Within LDA on r²SCAN+rVV10 geometries, a free-standing (100) slab of monoclinic (P21/c) HfO2 with 6 cation layers (with 2 HF taken up on each face per 27 Å² cell) (remark: not checked against measurements; sensitive to the arrangement of H) is found to have an absolute value of the vacuum-level discontinuity across the film of 0.00 eV.
an unsupported 2-cation-layer ZrO2 (101) slab cleaved from the tetragonal P42/nmc phase (indexed on a 3.6 × 3.6 × 5.2 Å cell, with 4 H2O taken up on each face per 45 Å² cell) was studied in r²SCAN+rVV10 (remark: not checked against measurements; sensitive to the arrangement of H), where its absolute value of the vacuum-level discontinuity across the film equals 0.00 eV and its Δ(E_vac − E_VBM) relative to the bare film (bulk VBM, mean of the two faces) equals -1.59 eV.